Simulation summary

## GaRh6Mg5 (space group Immm)
r2SCAN results
remark: metallic, and in good metals electrons carry most of the heat
bulk over shear modulus: 1.92
longitudinal sound speed: 5.52 km/s
transverse sound speed: 3.06 km/s
mean sound speed: 3.41 km/s
Debye temperature: 416 K
minimum lattice thermal conductivity: 1.1 W/(m K)

## Pt5PdLa8 (space group I-4)
r2SCAN results
states at Fermi level with spin-orbit coupling: 1.05 per eV per atom